hydroxyl-terminated monoclinic HfO₂(1̄11) with 2.3 terminal and 2.3 bridged OH per nm², band of the bend of OH bonded to two Hf (the lower in wavenumber of 2 such; 2 modes per cell) at the reacting site before the step OH* + EtSH → SEt* + H2O, slab model with a cell area of 1.3 nm² by rev-vdW-DF2 (remark: not checked against measurements) => infrared intensity (per cell, field normal to the surface) 49 km/mol